Compound, Symmetry, Method, V/N [Å^3/atom]
LaTi4Pd2, No. 129, r2SCAN, 19.4